Formula	Symmetry	System	Method	Remark	Result
rhombohedral CoNi₃Ge₄	R3	-	MS2	doubtful: it includes the strain energy of another functional's geometry	formation energy -0.20 eV/atom
Zn2PCl	-	sheet	PBEsol+D3(BJ)	doubtful	electron affinity 3.46 eV
hexagonal MgTe	P6₃mc	+1% uniaxial strain along [11-20]	PBEsol	-	mean transverse strain -0.364 %
Mg3ZnTe4	P-43m	-1% biaxial strain in the (111) plane	TPSS	-	hole mass (harmonic mean over directions) 0.373 m_e; energy relative to the unstrained cell 1.954 meV/atom; mean in-plane stress, positive in tension -0.692 GPa
MgCdS2	R-3m	at 8 GPa	r²SCAN	-	change in volume -7.869 %
rhombohedral Sb	-	+0.75% uniaxial strain along [0001]	PBEsol	doubtful: the k-mesh, or the interpolation on it, may be too coarse	density of states within about 0.2 eV of the Fermi level 0.092 states/eV per atom
monoclinic La₂LuAlO₆	C2/m	+0.8% uniaxial strain along [001]	LDA	-	hole mass (harmonic mean over directions) 1.311 m_e; energy relative to the unstrained cell 0.616 meV/atom; uniaxial stress, positive in tension 2.175 GPa
tetragonal Ba₂ZrPbO₆	I4/m	-	optB88-vdW	-	volume 15.8 Å³/atom